Q: What does DFT (r2SCAN) give for an iron-for-nitrogen substitution (FeN) in tungsten mononitride [#221]?
A: The Fe Bader charge is 0.57 e, the atomic magnetic moment of iron is 2.77 Bohr magnetons, the trace of the relaxation volume tensor is 4.8 Å3, the nearest Fe–N separation is 2.11 angstrom and the nearest Fe–W separation is 2.64 angstrom.

Q: What does DFT (r2SCAN) give for Fe migration by the vacancy mechanism in TiB2 [P6/mmm] (on Ti's site, paired with a vacancy of Ti)?
A: The Bader charge of Fe in the lowest-energy configuration is 0.90 e, the m_Fe, lowest-energy state is 2.92 Bohr magnetons, the ΔV_rel (ground state) is -2.9 Å3, the shortest Fe-B distance in the lowest-energy state is 2.36 angstrom and the shortest Fe-Ti distance in the lowest-energy state is 3.01 angstrom.